Computed values

r²SCAN gives β-YAl3 a computed energy gap of 0.00 eV.
HSE gives Ba1 N1 Rh1 (space group P4_2/mmc) a computed energy gap of 0.00 eV.
HSE predicts that Ba2Ru7O18 (space group P-1) has a computed energy gap of 1.14 eV.
HSE gives B1 F1 Se1 (space group P2_1/m) a computed energy gap of 3.05 eV.
r2SCAN+rVV10 predicts that beta-glycine (C2H5O2N) (space group P21) has a computed energy gap of 5.64 eV.
HSE predicts that P2 Pt1 Rb2 (space group Cmcm) has a computed energy gap of 1.42 eV.
HSE predicts that CaPtTeO6 (space group P-31c) has a computed energy gap of 4.19 eV.
In experiments on Cd3 Cl3 P1 (phase not stated), the optical gap is 2.7 eV (UV-visible absorption). r2SCAN+rVV10 gives Cd3 Cl3 P1 (space group Pnma) a computed energy gap of 2.27 eV.